Simulation summary

We ran r2SCAN on a peroxide center from intrinsic hole trapping in amorphous InGaZnO4 (q = +2) (localized within a few Å of an O site at the valence band maximum, originally coordinated by one Zn (1.91 Å) and two In (2.04, 2.10 Å)) (remark: a learned potential made the glass; not checked against measurements, and a related check on crystals missed; a single hole may be bound too weakly; one site in one model) and found that its effective correlation energy U is -0.01 eV.